First-principles data

Compound	Symmetry	Case	Method	Remark	Work function [eV]
LaZn<sub>3</sub>Al(100) surface	I4mm	d<sub>slab</sub> = 4.3 Å	DFT (PBEsol)	-	3.9
HfTiZnGa(100) surface	I-4m2	d<sub>slab</sub> = 8.2 Å	TM	-	4.0
Ca<sub>2</sub>ScCu<sub>9</sub>(100) surface	C2/m	d<sub>slab</sub> = 12.2 Å	vdW-DF2	-	3.6
Ti<sub>4</sub>TaAl<sub>5</sub>(110) surface	P4/mmm	d<sub>slab</sub> = 5.9 Å	hybrid DFT (HSE06)	-	4.2
V5Al3	I4/mmm	(100) surface, 7.3 Å film	DFT (PBEsol)	-	4.5
Y<sub>3</sub>PTe<sub>2</sub>(10-10) surface	P-3m1	d<sub>slab</sub> = 10.7 Å	r²SCAN+SOC	-	3.4
Ba<sub>2</sub>Au(001) surface	Fd-3m	d<sub>slab</sub> = 9.9 Å	v2-sregTM	-	2.5
La<sub>3</sub>Bi<sub>2</sub>Te(100) surface	Immm	d<sub>slab</sub> = 9.2 Å	DFT (PBEsol)	-	3.3
CuAl<sub>4</sub>(110) surface	I4/mmm	d<sub>slab</sub> = 4.0 Å	DFT (PBEsol)	-	4.5
SrAs	P-6m2	(11-20) surface, 9.6 Å film	DFT (PBEsol)	-	2.5
Ru<sub>2</sub>PtNiAl<sub>4</sub>(110) surface	P4mm	d<sub>slab</sub> = 8.5 Å	DFT (PBEsol)	-	4.9
TaS5	P21/m	sheet, 2 layers	HSE06+D3(BJ)	doubtful	4.9
V4WRu	P4/mmm	(101) surface, 11.3 Å film	DFT (r2SCAN)	-	3.9
V2MoO6	P42/mnm	(001) surface, 4.1 Å film	hybrid DFT (HSE06)	-	4.2
Ir4Ni	R-3m	(10-11) surface, 9.3 Å film	DFT (LDA)	-	5.3
CaAu<sub>3</sub>Zn<sub>3</sub>	-	film with its surfaces parallel to the (0001) planes, film thickness ~10 Å, plane indexed on the ordered lattice, Ba replacing the outermost Ca atoms	DFT (PBEsol)	-	2.5